DFT results

(001)-oriented monoclinic P21/c HfO2 between two Ta-ended TaN(111) electrodes, short-circuited, 8 cation planes thick, clamped to the polar phase's lattice, twofold axis a along the polar phase's long axis, rock-salt TaN strained to fit the film, abrupt single-domain model / LDA on r²SCAN+rVV10 geometries (remark: the same calculation in HSE06 missed its lab check) / two-interface average electron barrier Φe: 0.43 eV / hole Schottky barrier φp (top and bottom interface average): 3.53 eV
IGZO (P2/m), antimony dopant on a gallium site, Ga and Zn ordered in rows, charge 0, atom: Sb with 5 O at 2.02 to 2.26 Å, part of the defect / r²SCAN ΔSCF (remark: such values missed their lab check, which had only other elements) / ΔEB(Sb 3d) relative to Sb_Ga (q = +2): -2.38 eV / initial-state component of the Sb 3d XPS chemical shift, referenced to antimony substituting for gallium in the +2 charge state: -2.19 eV / final-state relaxation contribution to the Sb 3d BE shift (reference: Sb on the Ga sublattice at charge +2): -0.19 eV
reaction ZrCpCl3* + SiI3* → ZrCpCl2* + SiClI3* on Si-terminated ZrSi2(021) (axes c < a < b) / rev-vdW-DF2 (remark: the saddle has no imaginary mode on a rigid slab; close to its periodic image, so may depend on the cell's size; a lower path, on which other bonds change too, may exist) / Zr-Cl separation at the saddle point for the dissociating bond: 3.52 Å / Cl-Si bond length in the transition state (forming bond): 2.30 Å / net QTAIM charge on the adsorbate in the transition state: -0.63 e / ZPE(TS) − ZPE(reactant state): -0.01 eV
polar Pca2₁ phase of ZrO2 with 3.12 cat.% Sc and H on 1.56% of anion sites, unstressed, a single quasi-random Zr31ScO63H supercell, uniform P reversal in which polar and spacer layers trade places / r²SCAN+rVV10 (remark: the band's highest image may be no saddle; another path to the same state is lower) / transition-state volume per cation: 36.71 Å^3 / calculated Eg (at the transition state): 4.86 eV
hexagonal La2O3 (P-3m1), Sc on La's site, charge 0, atom: O with 5 La at 2.51 to 2.75 Å and 1 Sc at 3.23 Å, 3.2 Å from the defect / HSE06 ΔSCF on r²SCAN geometries (remark: such values missed their lab check) / ΔEB(O 1s) relative to the same site in the perfect lattice: -0.18 eV / ΔEB(O 1s) relative to the perfect-crystal O site average: -0.45 eV
clean (110) surface of tantalum, C atom (in C5O5W; bonded to O and W; one of 2 alike) of reacted W(CO)6 (split into C5O5W (on Ta) and CO (on Ta)), coverage 0.81 × 10¹⁴ cm⁻² / r²SCAN ΔSCF on r²SCAN+rVV10 geometries (remark: its lab check passed, but had no case like this; other products may be lower) / C 1s core-level binding energy relative to EF (calibrated against one experimental peak): 285.72 eV
gaseous SbCl3(NMe3), name: trichloro(trimethylamine)antimony / ωB97X-D3(BJ) / zero point energy (ZPE): 3.461 eV
trinickel silicide (Pm-3m), beryllium dopant on a nickel site / PBEsol on r²SCAN geometries (remark: not checked against measurements) / defect formation energy of dissolved Be, chemical potentials fixed by bulk Be and bulk Ni: -0.23 eV